- CaBiBS4 (space group C2/m): rev-vdW-DF2 volume 23.1 Å³ per atom